First-principles data

With GGA-PBEsol, we obtain for TiV14W12 in I4/mmm, no. 139 a density of states within about 0.4 eV of the Fermi level of 1.038 states/eV per atom.

With GGA-PBEsol, we obtain for a neutral Fe vacancy (V_Fe) (site 1 of 5) in Fe14AlSi in P4/mmm, no. 123 (32-site supercell) a density of states within about 0.4 eV of the Fermi level of 0.928 states/eV per atom, a spin polarisation near the Fermi level of -0.27 %, a net spin moment of the cell of 56.05 μB and a largest spin moment on one atom of 2.384 μB.

With HSE12s, we obtain for Cr substituting for W (site 2 of 3) in TiW7 in P-4m2 (1 in 28) a density of states within about 0.4 eV of the Fermi level of 0.552 states/eV per atom.

With HSE, we obtain for a Cu substitutional on Pd (Cu_Pd) (site 1 of 7) in Mo3Pd13 in Amm2, no. 38 (substituted fraction x = 1/26) a density of states within about 0.4 eV of the Fermi level of 0.561 states/eV per atom.

Calculations on Ca2CuAu in Cmmm, no. 65 with HSEsol yield a density of states within about 0.4 eV of the Fermi level of 0.556 states/eV per atom.

Calculations on a Ga substitutional on Ge (Ga_Ge) (site 2 of 3) in Ca2Cu3AlGe4 in P-4m2, no. 115 (with 12.5% gallium) with GGA-PBEsol yield a density of states within about 0.4 eV of the Fermi level of 0.266 states/eV per atom.

Calculations on Ca2N in R-3m, no. 166 with r²SCAN yield a density of states within about 0.4 eV of the Fermi level of 0.269 states/eV per atom.

With GGA-PBEsol, we obtain for Zr4Ti4CuAg3 in I4mm, no. 107 a density of states within about 0.4 eV of the Fermi level of 0.916 states/eV per atom, a shear modulus (Hill average) of 42.72 GPa, a Young's modulus (Hill average) of 114.5 GPa, a highest zone-centre vibration of the computed cell of 277.0 cm⁻¹, an energy of mixing from ZrTiAg and ZrTiCu in the P4/nmm structure of 9.810 meV/atom and a Poisson's ratio (Hill average) of 0.340.

Calculations on Y2Ir3GaSi4 in P-4m2, no. 115 with r²SCAN yield a density of states within about 0.4 eV of the Fermi level of 0.441 states/eV per atom.

Calculations on MgLaNi2Si2 in C2/m, no. 12 with GGA-PBEsol yield a density of states within about 0.4 eV of the Fermi level of 0.605 states/eV per atom.

With LDA, we obtain for Ta3Nb4N7 in Amm2, no. 38 a density of states within about 0.4 eV of the Fermi level of 0.133 states/eV per atom.

Calculations on a Cr substitutional on W (Cr_W) (site 1 of 2) in MgW4Ir5 in P4/mmm, no. 123 (substituted fraction x = 1/16) with r²SCAN (remark: doubtful) yield a density of states within about 0.4 eV of the Fermi level of 0.550 states/eV per atom and a net spin moment of the cell of 0.938 μB.

With r²SCAN, we obtain for Au substituting for Ta (site 1 of 2) in 6R-TaSe2 in R3m (1 in 8) a density of states within about 0.4 eV of the Fermi level of 0.511 states/eV per atom.

Calculations on a P substitutional on O (P_O) in YCu2O4 in C2/c, no. 15 (substituted fraction x = 1/16) with r²SCAN (remark: doubtful: the average over energy may be far from the value at the Fermi level itself, and can even change the other way) yield a density of states within about 0.4 eV of the Fermi level of 0.165 states/eV per atom and a spin polarisation near the Fermi level of 27.09 %.

With r²SCAN+rVV10, we obtain for a Ni substitutional on Ir (Ni_Ir) in IrPt3 in Pm-3m, no. 221 (substituted fraction x = 1/8) a density of states within about 0.4 eV of the Fermi level of 1.374 states/eV per atom.

With r²SCAN, we obtain for Co4AgAl5 in P4/mmm, no. 123 a density of states within about 0.4 eV of the Fermi level of 0.429 states/eV per atom.

Calculations on a Cd substitutional on Au (Cd_Au) in SrAuSi in P-6m2, no. 187 (substituted fraction x = 1/8) with MS-B86bl yield a density of states within about 0.4 eV of the Fermi level of 0.475 states/eV per atom.

With HSE, we obtain for a neutral Ti-on-Zr antisite defect (Ti_Zr) (site 1 of 2) in Zr2TiRuN4 in P21/m, no. 11 (32-site supercell) a density of states within about 0.4 eV of the Fermi level of 0.181 states/eV per atom.

Calculations on TaRuPd2 in P4/mmm with HSE yield a density of states within about 0.4 eV of the Fermi level of 0.479 states/eV per atom.

Calculations on Nb6FeSn2 in P31m with r²SCAN yield a density of states within about 0.4 eV of the Fermi level of 0.713 states/eV per atom.

Calculations on TaMnNi14 in P4/mmm with r²SCAN-L yield a density of states within about 0.4 eV of the Fermi level of 1.194 states/eV per atom, a spin polarisation near the Fermi level of -40.28 % and a largest spin moment on one atom of 3.320 μB.

With GGA-PBEsol, we obtain for a Pd substitutional on Ge (Pd_Ge) in Cu2GeS3 in Cm, no. 8 (substituted fraction x = 1/5) (remark: doubtful: it relaxed to a cell whose proportions differ from the given one's by over 8%) a density of states within about 0.4 eV of the Fermi level of 0.296 states/eV per atom.

Calculations on a neutral Ga vacancy (V_Ga) in NbPt6Ga in P4/mmm, no. 123 (32-site supercell) with MS-B86bl yield a density of states within about 0.4 eV of the Fermi level of 0.474 states/eV per atom.

Calculations on a Li substitutional on Pd (Li_Pd) (site 2 of 3) in Mg2Pd3Sn2 in R3m, no. 160 (substituted fraction x = 1/12) with optB86b-vdW yield a density of states within about 0.4 eV of the Fermi level of 0.382 states/eV per atom.